DFT results

amorphous In-Ga-Zn oxide (In:Ga:Zn = 1:1:2), O atom (bonded to 2 In and 2 Zn; 3.01 Å from the defect) at interstitial H (charge -1; as a hydroxyl; nearest metals Zn at 2.5 Å, Zn at 2.6 Å, Zn at 2.6 Å, Zn at 2.6 Å and In at 2.7 Å) by DFT (r2SCAN) (remark: such values missed their lab check; a learned potential made the glass; it may ionize in a larger cell; metals trap two of the electrons, and in HSE06 such forms are almost never as stable as charge +1; includes a lasting rearrangement of the glass) → ¹⁷O C_Q 2.10 MHz, electric-field-gradient (EFG) asymmetry η 0.42
reaction Sc(acac)3* → Sc(acac)2* + acac* on Al/Sc-terminated Al3Sc(111) precovered with 15.3 Al per nm², 2.03 nm² cell, acac: acetylacetonate by rev-vdW-DF2 (remark: the barrier may be far too high, as the path may not begin at the reactant's lowest pose; the surface itself rearranges; DFT didn't follow the whole path) → d(Sc–O) at the transition state for the bond being cleaved 2.19 Å, magnitude of the imaginary frequency at the transition state in the rigid-slab approximation 51 cm^-1, q_ads(TS), net Bader charge -1.21 e, zero-point energy correction to the forward activation energy -0.06 eV
diamond-cubic Ge [Fd-3m], Be on Ge's site, at the measured lattice, charge -2, Td symmetry, local vibrational mode: the only one, 3-fold degenerate by DFT (r2SCAN) → harmonic vibrational wavenumber 530 cm^-1, harmonic wavenumber for a supercell of 64 lattice sites with single-k-point sampling 545 cm^-1
RuTi [Pm-3m], Mn migration by the vacancy mechanism, on Ti's site, paired with a vacancy of Ti by DFT (r2SCAN) (remark: not checked against measurements; an upper bound; a lower path may be missing; activation energies built on it missed their lab check) → Em (3D) 2.62 eV, peak energy of the highest impurity–vacancy exchange step, measured from the most strongly bound impurity–vacancy pair 2.32 eV